Simulation summary

Te2Tm (#129) | r²SCAN+rVV10 | reflectance (450 nm) 34 % | reflectance (550 nm) 25 % | reflectance (633 nm) 30 % | reflectance (650 nm) 31 %
Au3InSr2Zn4 (#115) | r2SCAN | reflectance (450 nm) 66 % | reflectance (550 nm) 72 % | reflectance (633 nm) 73 % | reflectance (650 nm) 73 %
AsAuSc4Se2 (#10) | r2SCAN | reflectance (450 nm) 33 % | reflectance (550 nm) 35 % | reflectance (633 nm) 39 % | reflectance (650 nm) 38 %
CuPdSb2 (#164) | r2SCAN | reflectance (450 nm) 68 % | reflectance (550 nm) 75 % | reflectance (633 nm) 77 % | reflectance (650 nm) 77 %
TiW (#11) | r2SCAN | reflectance (450 nm) 50 % | reflectance (550 nm) 51 % | reflectance (633 nm) 54 % | reflectance (650 nm) 55 %
CMgScY2 (#123) | r2SCAN | reflectance (450 nm) 49 % | reflectance (550 nm) 44 % | reflectance (633 nm) 44 % | reflectance (650 nm) 43 %
Ru4GaAl3 (Pmmm) | r2SCAN | reflectance (450 nm) 36 % | reflectance (550 nm) 22 % | reflectance (633 nm) 59 % | reflectance (650 nm) 68 %
MgSnTe2 (#166) | r²SCAN+rVV10 | reflectance (450 nm) 50 % | reflectance (550 nm) 55 % | reflectance (633 nm) 49 % | reflectance (650 nm) 48 %